First-principles data

- MoO2Cl2* + B* → MoO2Cl* + BCl* on Mo(110): rev-vdW-DF2 Mo-Cl distance in the transition state (breaking bond) 3.42 Å, Cl-B distance in the transition state (forming bond) 2.49 Å, magnitude of the transition state's imaginary frequency (rigid slab) 68 cm-1, net Bader charge on the adsorbate in the transition state -2.98 e, zero-point correction to the forward barrier -0.02 eV
- gaseous Al(iPr-fmd)3, iPr-fmd: N,N'-diisopropylformamidinato: PBE0-D3(BJ) shortest Al-N distance (centre to ligand) 1.991 Å, longest Al-N distance (centre to ligand) 2.023 Å, intrinsic atomic orbital charge on the central Al 1.05 e, Bader charge on the central Al 2.52 e
- 5-atom Mo nucleus on a substrate-free MoS2 monolayer with one S vacancy for every 16 top S sites, most stable structure that is 3D or stands on the surface: r2SCAN+rVV10 shortest Mo-Mo distance within the cluster 2.20 Å, shortest distance to a surface S atom 2.35 Å, net Bader charge on the cluster 1.40 e, net Hirshfeld spin moment on the cluster 0.0 μB, adhesion energy against the free cluster frozen in this shape (positive if bound) 8.21 eV
- single K atom on freestanding 1H-MoS2 monolayer with an S divacancy formed by removing the top and bottom S atoms of one column, relaxed adsorbed position, 79 atoms per periodic cell of the sheet: r2SCAN+rVV10 highest filled level relative to the vacuum (on the atom's side) -4.56 eV, lowest empty level relative to the vacuum (on the atom's side) -3.95 eV
- the gas-phase oxidative addition RhCl(PF3) + SiH4 → RhH(SiH3)Cl(PF3): ωB97X-D3(BJ) Hirshfeld charge on the Rh in the first reactant 0.35 e, Si-H distance (reacting bond in the second reactant) 1.48 Å, Si-H Mayer bond order (reacting bond in the second reactant) 0.96, Hirshfeld charge on the Si in the second reactant 0.29 e
- 5-layer stack of BN in Ab Ca Bc Cb Bc stacking, site order: bottom to top, uppercase = anion: r2SCAN+rVV10 lattice constant (fixed at the lone layer's) 2.498 Å
- amorphous InGaZnO4 of low density (5.53 g/cm³), Ga atom (bonded to 5 O; 2.94 Å from the defect) at interstitial H (charge +1; as a hydroxyl; nearest metals In at 2.5 Å, Zn at 2.6 Å, Zn at 2.8 Å, Ga at 2.9 Å and Zn at 3.2 Å): r²SCAN (remark: such values missed their lab check; a learned potential made the glass) quadrupole coupling C_Q of ⁷¹Ga -17.4 MHz, field-gradient asymmetry η 0.21
- clean anatase TiO2(101) surface, etch step SOCl2(g) → Cl (on 1 Ti) + SOCl (on 1 O and 1 Ti) (SOCl2 breaking its S-Cl bond), 1.16 nm² surface cell: r2SCAN+rVV10 (remark: charges from the smooth valence density) Bader charge of the reacting Ti atom at the transition state 2.31 e, Bader charge of the reacting O atom at the transition state -1.03 e, Bader charge of the reacting S atom at the transition state 1.83 e, Bader charge of the reacting Cl atom at the transition state -0.51 e
- monoclinic HfO2(001) film with Ti3AlC(001) top and bottom electrodes, C atom (bonded to 6 Ti at 2.04 to 2.16 Å; 4.0 Å from the defect's centre; 2.0 Å into the electrode from the electrode's outer plane) at a C vacancy (2.0 Å into the electrode from the electrode's outer plane) in a stack: r2SCAN ΔSCF (remark: atoms' shifts narrowly missed their lab check; one small model of the interface; the stack's own moments are left out) core-level C 1s binding energy (from the Fermi level, calibrated to one measured line) 282.05 eV, core-level C 1s binding-energy shift (relative to the mean line inside the electrode without the defect) 0.07 eV
- OH-terminated amorphous SiO2 (4.1 OH nm⁻²), MoCl5 adsorbed on a full inhibitor layer of dichlorodimethylsilane (bound by SiMe2Cl2 + H* → SiC2H6Cl* + HCl; 2.8 per nm²), 1.45 nm² supercell: r2SCAN+rVV10 (remark: not checked against measurements; one patch of a glass that a learned potential made; the slab has a lower form) molecular adsorption energy (negative if bound) -0.52 eV
- hydroxylated m-ZrO2(-111) with 4.5 × 10¹⁴ bridging OH/cm², reaction Ru(dmbd)(CO)3 → RuC9H10O3* (in which its C bonds to the surface's O; Ru(dmbd)(CO)3 = tricarbonyl(2,3-dimethylbutadiene)ruthenium), in-plane cell area 1.33 nm², pressure of the gas 10 Pa: transition-state theory on ωB97M-V//r2SCAN+rVV10 (remark: r2SCAN+rVV10 missed its lab check on sticking probabilities; with estimated vibrations) Arrhenius activation energy of the reaction from the adsorbed state (250 °C) 1.09 eV, log10 of the rate constant of the reaction from the adsorbed state in s⁻¹ (250 °C) 0.3, log10 of the reverse rate constant in s⁻¹ (250 °C) 5.0, log10 of the forward rate per site in s⁻¹, ignoring the reverse reaction (250 °C) -4.7
- bixbyite In2O3, Al substituting for In (Al_In), at the In site with 6 O neighbors (average distance 2.19 Å), spin moment 1 μB in the +1 charge state and 0 μB in the 0 charge state, with the 0 charge state in a metastable structure: DD-r2SCAN (remark: such barriers missed their lab check, and real ones can be far lower) classical capture barrier from the configuration-coordinate curves (electron capture at charge +1) 0.13 eV
- an isolated pair of neutral In and Lu atoms, lowest electronic state found, relative to the separate atoms: scalar-relativistic r2SCAN (remark: not checked against measurements) interaction energy (2.6 Å apart) -1.335 eV
- a-WO3 surface (4.1 OH nm⁻²) representing the native oxide of tungsten, tris(acetylacetonato)ruthenium adsorbed, in-plane cell area 1.46 nm², pressure of the gas 10 Pa: transition-state theory on optB88-vdW//r2SCAN+rVV10 (remark: not checked against measurements; one patch of a glass that a learned potential made) log10 of the equilibrium fractional coverage by the intact molecule, ignoring reactions (250 °C) -0.2
- boron adatom on cobalt (0001): RPBE (remark: not checked against measurements) adsorption energy from the free atom (negative if bound) -5.059 eV
- β-Si3N4 (P63/m), C on N's site next to interstitial H, charge 0, on the N site with 3 Si at 1.73 to 1.74 Å, atom: Si with 3 N at 1.73 to 1.74 Å and 1 C at 1.82 Å, 1.8 Å from the defect: r2SCAN ΔSCF (remark: such values missed their lab check; the frozen core may make Si's shifts 10 to 20% too large) core-level Si 2p binding-energy shift (relative to the perfect crystal) -0.45 eV, initial-state part of the Si 2p shift (relative to the perfect crystal) -0.36 eV, final-state (screening) part of the Si 2p shift (relative to the perfect crystal) -0.09 eV
- diamond cubic Si (Fd-3m), Pt on Si's site next to interstitial O, charge +1, spin 1/2, about Cs symmetry: PBEsol on HSE06 geometries (remark: probably depends on the cell's size) net spin on all the O atoms 0.01 electrons, net spin on all the Pt atoms 0.12 electrons, net spin on all the Si atoms 0.88 electrons
- bcc molybdenum (110) junction with a 7-atomic-plane N-terminated rock-salt TiN(111) liner, listed bottom to top, 10:9:10 surface-cell match, strain ≤ 0.9%, close-packed rows parallel: r²SCAN (remark: this method missed its lab check; an idealized interface) work of adhesion (between the TiN and the upper Mo) 4.63 J/m²
- SiC (P63mc, No. 186), IDB*-type inversion domain boundary on the (10-10) plane, image separation of 30 Å: HSE06 on r2SCAN geometries (remark: not checked against measurements; a shift away from the gap comes only from the repetition) calculated band gap narrowing -0.006 eV, valence band edge relative to the perfect crystal's 0.015 eV, conduction band edge relative to the perfect crystal's 0.021 eV
- amorphous indium gallium zinc oxide with an atomic ratio of In:Ga:Zn = 5:1:6, Zn atom (bonded to 4 O; 3.77 Å from the defect) at an O vacancy holding one H (charge +1; as H on metal; the missing O was bonded to 2 In and 2 Zn; nearest metals Zn at 1.9 Å, In at 2.0 Å, In at 2.2 Å, Zn at 2.4 Å and Zn at 3.0 Å): r²SCAN (remark: not checked against measurements; a learned potential made the glass; without the cell's charged background, about 0.2 eV higher per unit of positive charge; with the core hole its sign may differ) initial-state Zn 1s binding-energy shift (relative to its element's mean in the defect-free film) -0.63 eV, initial-state Zn 1s binding-energy shift (relative to the same atom without the defect) 0.05 eV
- non-crystalline In-Zn oxide of metal composition In:Zn = 1:3, O atom (neighbours Zn at 1.87 Å (which has 3 O), Zn at 2.00 Å (5 O), Zn at 2.01 Å (4 O), In at 2.26 Å (6 O); 3.16 Å from the defect) at an O vacancy (charge 0; the missing O was bonded to 1 In and 3 Zn; nearest metals Zn at 1.7 Å, Zn at 1.8 Å, In at 2.0 Å, Zn at 2.4 Å and In at 3.3 Å): r²SCAN (remark: not checked against measurements; a learned potential made the glass; with the core hole its sign may differ) initial-state O 1s binding-energy shift (relative to its element's mean in the defect-free film) 0.11 eV, initial-state O 1s binding-energy shift (relative to the same atom without the defect) 0.24 eV
- CHCHCHCCHCHC* + O* → CCHCHCCHCHC* + OH* on Rh(211): rev-vdW-DF2 (remark: not checked against measurements) reaction energy (each species adsorbed separately) -0.66 eV
- HfSiO4 (I41/amd), vacancy of O next to a vacancy of O, charge -1, spin 1/2, about C1 symmetry, nucleus: Si with 3 O at 1.69 to 1.70 Å, 3.02 Å from the atom with the most spin: r2SCAN on HSE06 geometries (remark: this charge is never the stable one; the isotropic part lacks core polarization) isotropic ²⁹Si hyperfine coupling a 76.8 MHz, axial ²⁹Si hyperfine coupling b (A∥ = a + 2b) -5.99 MHz
- GaF3(01-12) surface at a six-coordinate site, top Ga atom (originally bonded to 6 F) carrying 1 hfac (the surface has 1 F fewer), 2.01 nm² surface cell: r2SCAN+rVV10 Bader charge of the Ga atom 2.24 e, total Bader charge of the ligands -0.65 e, outward displacement of the Ga atom -0.12 Å, length of the Ga atom's shortest bond to the surface 1.87 Å, number of the Ga atom's remaining bonds to the surface 5